Calculated properties

VTaSi₂As₂ in P4mm, (110) biaxial strain, ε = +2.4% / r2SCAN-L / DOS near EF (about ±0.2 eV) 0.270 states/eV per atom
SnFe₃ in P6₃/mmc, [11̄00] axis strained uniaxially by +0.5% / GGA-PBEsol / DOS near EF (about ±0.2 eV) 0.663 states/eV per atom / spin polarization near EF -6.71 % / maximum atom-resolved spin moment 2.246 μ_B / strain energy per atom 0.181 meV/atom / uniaxial tensile stress (negative in compression) 0.747 GPa [expt.: unstrained SnFe3 (D0_19, P63/mmc): ordered moment = 2.27 μB (for Fe, 77 K)]
Au₆CuPd in I4/mmm / DFT-LDA / DOS near EF (about ±0.2 eV) 0.342 states/eV per atom
Ba₂Cu₂PBiO in Cm / GGA-PBEsol / DOS near EF (about ±0.2 eV) 0.548 states/eV per atom